Ca$_2$SrO$_3$ (Immm) by MACE-MPA-0+D3(BJ) (machine-learned potential) -> lowest zone-center optical phonon frequency (negative if imaginary) -164.2 cm^-1
Cd$_2$Mg$_2$KP$_3$ (R-3m) by PBEsol -> mean atomic volume 23.2 Å3/atom
Cu$_2$Mo (Fd-3m) by PBEsol -> mean atomic volume 12.4 Å3/atom
Cu$_2$MgSiSe$_3$Te (Cm) by PBEsol -> mean atomic volume 22.9 Å3/atom